First-principles data

Task: estimate the DFT-PBE result for Pd3CoTiSi10 (R3m).
Answer: density of states N(E) averaged over approximately EF ± 0.4 eV 0.415 states/eV per atom

Task: estimate the MACE-MPA-0 (machine-learned potential) result for Ru2CrLi (Fm-3m).
Answer: lowest optical-branch frequency at the BZ center (negative for an imaginary mode) 118.4 cm-1